Computed values

According to r2SCAN, a neutral Ga-on-P antisite in CuPt-ordered Ga2PAs [R3m] (28-atom cell, from the pure elements) has a formation enthalpy of 2.7 eV.
According to r2SCAN, a neutral Mg vacancy (site 2 of 3) in Mg3CdZn2Se6 [Cm] (36-atom cell, from the pure elements) has a formation enthalpy of 5.4 eV.
According to MACE-MPA-0 (machine-learned potential), a neutral H vacancy (site 4 of 5) in KMgH9C2O10 [P-1] (46-atom cell, from the pure elements) has a formation enthalpy of 2.5 eV.
At the SevenNet-l3i5 (machine-learned potential) level, the neutral point defect S_i in monoclinic BSF [P21/m, monoclinic] (24-atom host supercell, chemical potentials taken from the elemental phases) (remark: doubtful: it includes the strain energy of another functional's geometry) shows a formation enthalpy of 1.6 eV.